GaIn4PAs4 [I-4m2], (100) face, d_slab = 4.2 Å; MACE-MPA-0 (machine-learned potential); surface energy 0.43 J/m²
L21 AlMn2V, (110) face, d_slab = 6.2 Å; PBE (remark: doubtful); surface energy 2.38 J/m²
MgZnSe2 [R3m], (11-20) surface, 6.1 Å film; LDA (remark: doubtful: it includes the strain energy of another functional's geometry); surface energy 0.56 J/m²
rocksalt hafnium nitride, (001) face, d_slab = 4.5 Å; PBE; surface energy 1.50 J/m²
Pb2SnS3 [Immm], (100) face, d_slab = 8.3 Å; PET-OMAD-S (machine-learned potential); surface energy 0.31 J/m²
alpha-Ga2O3 [R-3c], (0001) surface, 4.5 Å film; PBEsol; surface energy 1.20 J/m²
AgAu3 [C2/m], (010) face, d_slab = 5.7 Å; PET-OMat-S (machine-learned potential); surface energy 0.86 J/m²
TaS [P-6m2], (11-20) surface, 9.8 Å film; PW91 (remark: doubtful: it includes the strain energy of another functional's geometry); surface energy 1.05 J/m²
MgNi [Pm-3m], (110) face, d_slab = 6.4 Å; PBE (remark: doubtful: it includes the strain energy of another functional's geometry); surface energy 1.24 J/m²
AgCu2Sn [P21/m], (010) surface, 6.7 Å film; revPBE; surface energy 0.80 J/m²
AlScYN3 [P3m1], (11-20) face, d_slab = 9.5 Å; PBEsol; surface energy 2.08 J/m²
NbCrC2 [P-6m2], (11-20) face, d_slab = 7.3 Å; PBE (remark: doubtful); surface energy 2.63 J/m²